| formula | symmetry | method | result |
|---|---|---|---|
| orthorhombic LaGeSi | Immm | r²SCAN | average partial charge on lanthanum by Bader partitioning 1.45 e; average partial charge on germanium by Bader partitioning -0.86 e; average partial charge on silicon by Bader partitioning -0.59 e |
| tetragonal BaMg4Sn2 | P42/mnm | r²SCAN | average partial charge on barium by Bader partitioning 1.22 e; average partial charge on magnesium by Bader partitioning 1.10 e; average partial charge on tin by Bader partitioning -2.81 e |
| monoclinic K2AcPaTe4 | P2/m | r2SCAN+rVV10 | computed band gap with SOC 0.00 eV |
| double perovskite Eu2NiMnO6 | - | r2SCAN+U | Vzz at the Ni nucleus -0.96 ×10²¹ V/m²; EFG asymmetry parameter η at the Ni site 0.76; magnitude of the Ni quadrupole coupling constant 3.78 MHz; highest pure quadrupole resonance frequency of nickel 2.06 MHz; Vzz at the Mn nucleus -0.59 ×10²¹ V/m²; EFG asymmetry parameter η at the Mn site 0.75 |